Simulation summary

formula	symmetry	system	method	result
Hf$_{2}$BiKO$_{6}$	Pmm2	-	r2SCAN	longest distance from Hf to its first shell of neighbours 2.164 Å
TiHfO$_{4}$	Pc	biaxially strained by -1.6% in the (001) plane	PBEsol	longest distance from Hf to its first shell of neighbours 2.256 Å; strain normal to the (001) plane 1.555 %
ZrHfO$_{4}$	Cmmm	biaxially strained by +1.5% in the (001) plane	PBE	longest distance from Hf to its first shell of neighbours 2.127 Å; strain normal to the (001) plane -0.883 %
HfSiO$_{4}$	Cmmm	biaxially strained by -2% in the (001) plane	PBE	longest distance from Hf to its first shell of neighbours 2.063 Å; strain normal to the (001) plane 1.383 %
Ti$_{7}$Hf$_{2}$	Amm2	uniaxial strain ∥ [100]: +1%	LDA	longest distance from Hf to its first shell of neighbours 3.071 Å; mean transverse strain -0.210 %
Ti$_{2}$NbHfSi$_{4}$	Pmmm	biaxially strained by +1.5% in the (100) plane	PBEsol	longest distance from Hf to its first shell of neighbours 3.005 Å; strain normal to the (100) plane -1.367 %
Ti$_{3}$HfO$_{8}$	Cm	P = 5 GPa	PBE	longest distance from Hf to its first shell of neighbours 2.267 Å; change in volume -2.862 %
Hf$_{4}$CN$_{3}$	Cmmm	-	PBEsol	longest distance from Hf to its first shell of neighbours 2.276 Å